Calculated properties

compound, space group, system, functional, calculated band gap [eV]
Ag3CoZr4, P4/mmm, -, r2SCAN meta-GGA, 0.00
Fe2LaSi, -, "(11-20)-oriented film, about 8 Å thick (on the ordered crystal's own axes)", PBEsol+DMFT, 0.00
Ag3SbSn, P21/m, -, vdW-DF2, 0.00
Pb4SeSnTe4, I4mm, "(110) facet, 12.7 Å film", HSE06 hybrid DFT, 1.11
N4TiVZr2, R3m, -, r2SCAN+D3(BJ)-ATM, 0.00
Cu3Si, Pm-3m, "(111) facet, 6.2 Å film", HSE03, 0.00
I4PSb3Zn4, Cm, -, PBE0, 1.69
La3Ga2Ge4, C2/m, -, HISS, 0.00